First-principles data

Crystal; Space group; Theory; Incompressibility [GPa]
Zr6MnCo12ZnAl6; R-3; DFT (PBEsol); 167
Sc4O3N; Pm-3m; DFT (r2SCAN); 200
Cu2WO4; I41/amd; r²SCAN+U; 31
ZnBeSeS; R3m; r²SCAN+rVV10; 81
TiCu2Na4GeO8; P-1; r²SCAN+U; 116
TbOCl; P4/nmm; DFT (r2SCAN); 85
OF7P; P2_1; r²SCAN+rVV10; 11
aurostibite (AuSb2); -; r²SCAN+rVV10; 86
NiK2F5; Pnma; r²SCAN+U; 46
ordered Mg0.125Zn0.875O; Cm; DFT (r2SCAN); 147
CuLa3O; Pnma; DFT (r2SCAN); 64
BiRbO3; R-3; DFT (r2SCAN); 59